1. bare InP(110), reaction MeOH → OMe* + H* (dissociative adsorption), 1.47 nm² cell: r²SCAN+rVV10 transition-state Bader charge of the reacting In atom 1.13 e, transition-state Bader charge of the reacting P atom -0.75 e, transition-state Bader charge of the reacting O atom -1.14 e, transition-state Bader charge of the reacting H atom 0.13 e
2. pristine InAs(110), etch step CH3F(g) → CH3 (on 1 As) + F (on 1 In) (CH3F breaking its C-F bond), periodic slab with a lateral area of 1.57 nm²: r²SCAN+rVV10 (remark: charges from the smooth valence density) transition-state Bader charge q of the reacting indium atom 0.97 e, transition-state Bader charge q of the reacting carbon atom 0.06 e, transition-state Bader charge q of the reacting fluorine atom -0.66 e